Calculated properties

r2SCAN with HSE06 band edges run on CuOSeY (P4/nmm), antisite yttrium on the copper sublattice (Y_Cu) finished: unpaired-spin count for q = +2 = 0.00, unpaired-spin count for q = +1 = 1, unpaired-spin count for q = 0 = 0.00, unpaired-spin count for q = -1 = 1, unpaired-spin count for q = -2 = 0.00, unpaired-spin count for q = -3 = 1
r²SCAN run on PRuS (010) (P2_1/c), top layer PS, then 2 Ru, from the bulk band edges finished: ionisation energy = 5.36 eV
r2SCAN with HSE06 band edges run on ordered Ga0.5Al1.5O3 (P-1), oxygen-site fluorine (F_O), Wyckoff 2i, x = 0.12, y = 0.83, z = 0.67, growth conditions giving the defect its lowest formation energy (remark: further charges may be stable) finished: formation energy ΔE_f with the Fermi level at the center of the bandgap = 0.32 eV
r²SCAN run on Cs3PuO4(OH)2·3H2O (11-1) (C2/c), top layer H, then 2 Cs finished: position of filled surface states above the valence band edge = 0.15 eV, isotropic part of the surface stress tensor (positive for tension) = 0.3 N/m
r²SCAN run on As2LaRu2 (101) (I4/mmm), top layer As, then Ru finished: E_vac − E_F = 4.52 eV
r²SCAN run on Sr₀.₇₁₄Ba₁.₂₈₆In₂O₅ (Ima2, orthorhombic), disordered solid solution finished: ΔE_mix = 2.7 meV per atom, alloy interaction parameter = 0.054 eV per shared site, crystallographic density D_x = 6.13 g/cm3, deviation from Vegard's law, (V − V_Vegard)/V_Vegard = 0.1 %
r²SCAN run on Bi6O20SrV4 (P-1), neutral bismuth vacancy (Vac_Bi), 2i, frac. coords. 0.2 0.71 0.67, μ_Bi at the Bi-rich limit finished: defect formation energy without geometry optimisation = 9.22 eV, ΔM_tot = 1 μ_B
r2SCAN with HSE06 band edges run on Cd2K3O6Sb (C2/m), cadmium vacancy (V_Cd) finished: E_ZPL (electron capture, initial charge -1) = 1.81 eV, d_FC (electron capture, initial charge state -1) = 0.96 eV, average phonon energy ⟨ħω⟩ for electron trapping at a defect of charge -1 = 47 meV, lower limit on the Huang–Rhys factor for electron capture by a center of charge -1 = 20.4, classical NMP barrier (e⁻ capture, initial charge state -1) = 0.19 eV, emission peak energy for radiative electron capture in charge state -1 = 0.84 eV
r²SCAN run on Nb2Ru (0001) (P-3m1), top layer Ru, then Nb and Nb finished: E_vac − E_F = 4.35 eV
r²SCAN run on zircon-type ZrSiO4, hydrogen-vacancy pair (H_i–V_Si) (remark: the host may rearrange around v_Si–H_i(+1); v_Si(0) can rearrange into a lower defect; the host may rearrange around v_Si(0); v_Si can rearrange into a lower defect) finished: pairing energy (V_Si^{0} + H_i^{+} → (V_Si-H_i)^{+}, > 0 is attractive) = 2.14 eV
HSE run on ordered W0.5Mo0.5Se2 (0001) (P-6m2), top layer Se, then Mo, from the bulk band edges finished: conduction band minimum below the vacuum level = 3.86 eV
HSE run on β-CuNa2O7P2 (100), top layer Na, then O, from the bulk band edges finished: conduction band minimum below the vacuum level = 2.37 eV
r²SCAN run on Ag2Ge2Pr (I4/mmm), neutral germanium vacancy (V_Ge), Ge-rich finished: defect formation energy without geometry optimisation = 1.62 eV, change in total magnetization ΔM (4f moments not counted) = 0.0 μ_B
HSE run on Ba3N8O6P6 (P-3), oxygen-site carbon (C_O) (remark: further charges may be stable) finished: charge-state transition level (4+/3+) referenced to the VBM = 0.02 eV, charge-state transition level (4+/3+) under the CBM = 6.00 eV, charge-state transition level (3+/2+) referenced to the VBM = 0.29 eV, charge-state transition level (3+/2+) under the CBM = 5.73 eV, charge-state transition level (2+/+) referenced to the VBM = 0.87 eV, charge-state transition level (2+/+) under the CBM = 5.16 eV
r2SCAN with HSE06 band edges run on FNa5O16Pr4Si4 (I-4), fluorine-site sulfur (S_F) (remark: further charges may be stable) finished: emission linewidth at 300 K for electron capture by the 0 charge state = 0.72 eV
r2SCAN with HSE06 band edges run on rhombohedral aluminum fluoride, fluorine-site chlorine (Cl_F), under the most favorable growth conditions for the defect finished: formation energy E_f of the defect with charge +2 for a Fermi level at the top of the valence band = -1.95 eV, formation energy E_f of the defect with charge +1 for a Fermi level at the top of the valence band = -1.12 eV, formation energy E_f of the defect with charge 0 for a Fermi level at the top of the valence band = 1.31 eV